DFT results

Task: estimate the diffusion Monte Carlo on cohesion (with LDA's fixed nodes) result for B2Ba2O5 (No. 14).
Answer: cohesive energy by diffusion Monte Carlo 6.29 eV per atom

Q: What does DFT-r2SCAN give for Mn3N (No. 182)?
A: The magnetic moment is 0.0 μB/atom.

Q: What does DFT-r2SCAN give for alpha-MnS(100) (No. 225)?
A: The ionization potential is 4.9 eV.

Q: What does DFT-r2SCAN give for AlHfPd(001) (No. 38)?
A: The surface energy is 2.1 J/m2.

Q: What does DFT-r2SCAN give for Ca2O4Rh (No. 64)?
A: The volume is 12 Å³/atom.

Task: estimate the DFT-r2SCAN result for Ge3La2Rh (No. 191).
Answer: density 7.24 g/cm³, energy above competing phases -35 meV/atom, cohesive energy 5.13 eV/atom and states at Fermi level 0.49 per eV per atom

Q: What does r2SCAN+rVV10 give for HoLiO8Pd6(100) (No. 200)?
A: The work function is 4.7 eV.

Q: What does DFT-r2SCAN give for Na4P2S6 (No. 12)?
A: The formation energy is -1.0 eV/atom.